First-principles data

r²SCAN+rVV10 run on GaN(0001) with three F for every four top Ga atoms and adsorbed O2, associative (non-dissociative) adsorption at 0.95 nm⁻² (remark: the slab has an unscreened polarization field) finished: nearest nonbonded approach of adsorbate O to surface Ga = 2.59 angstrom, largest change in O-O bond length on adsorption = 0.000 angstrom
r²SCAN+rVV10 run on Mo(CO)6 adsorbed at the bare (110) facet of GaAs, associative (non-dissociative) adsorption at 0.74 nm⁻² finished: nearest nonbonded approach of adsorbate O to surface Ga = 2.70 angstrom, maximum adsorption-induced Mo–C bond length change = -0.020 angstrom